Computed values

Within rev-vdW-DF2, Ru in place of one Si atom 0.3 Å below the Si-terminated C49-TiSi2(021) surface (axes a < c < b) (remark: the real surface would probably be partly covered by its own adatoms) is found to have a Ru height above the topmost atoms of the clean surface of -0.53 angstrom, a Ru off-centering distance of 0.68 angstrom, a minimum Ru–Si interatomic distance of 2.48 angstrom, a minimum Ru–Ti interatomic distance of 2.50 angstrom, an atoms-in-molecules (AIM) charge of ruthenium of -0.81 e and a largest shift in a host atom's position of 0.27 angstrom.